With PBEsol on HSE06 geometries, we obtain for a sulfur-for-oxygen substitution paired with a silicon-for-hafnium substitution in monoclinic hafnium(IV) oxide (P2_1/c) (charge +1, spin 1/2, on the O site with 4 Hf at a mean 2.20 Å, about C1 symmetry, nucleus: O with 3 Hf at 2.03 to 2.15 Å, 3.14 Å from the atom with the most spin) (remark: this charge is never the stable one) a ¹⁷O A_iso of -4.48 MHz, a ¹⁷O anisotropic HFCC A_aniso (A∥ = A_iso + 2A_aniso) of -4.34 MHz, a ¹⁷O quadrupolar coupling constant C_Q of -0.57 MHz and a N↑ − N↓ in the atom's Voronoi cell of 0.032 electrons.

With PBEsol on HSE06 geometries, we obtain for a palladium-for-aluminum substitution in corundum (aluminum(III) oxide) (charge -2, spin 1/2, about C1 symmetry, nucleus: O with 3 Al at 1.77 to 1.88 Å and 1 Pd at 2.43 Å, 2.43 Å from the atom with the most spin) a ¹⁷O A_iso of -3.80 MHz, a ¹⁷O anisotropic HFCC A_aniso (A∥ = A_iso + 2A_aniso) of -2.38 MHz, a ¹⁷O quadrupolar coupling constant C_Q of 2.93 MHz and a N↑ − N↓ in the atom's Voronoi cell of 0.011 electrons.